Formula & Symmetry & System & Method & Calculated VBM–CBM gap [eV] & experimental value \\
\hline
rock-salt MgSe & - & - & DFT (PBE) & 1.82 & MgSe (zinc blende, F-43m): band gap = 4.05 eV (300 K) \\
ScBN$_{2}$ & #156 & - & HSE06 hybrid DFT & 3.17 & - \\
GaSe & - & 2D sheet & revPBE+D3(BJ) & 2.09 & - \\
Fe$_{4}$MnPtPd$_{2}$ & #47 & (2,2) superlattice & DFT (PBEsol) & 0.00 & - \\
ZrS$_{2}$ & - & 2D sheet & HSEsol & 1.85 & - \\
tetragonal WO$_{3}$ & #129 & - & GW (G0W0@PBE) & 1.15 & WO3 (phase not stated): band gap = 2.7 eV (indirect, approximate) \\
ZrSnSe$_{2}$S$_{2}$ & #156 & (2,2) superlattice & GW (G0W0@PBE) & 1.15 & - \\
A-type Sc$_{2}$O$_{3}$ & - & - & B3LYP+D3(BJ)-ATM & 5.41 & Sc2O3 (Ia-3): band gap = 6.0 eV (approximate) \\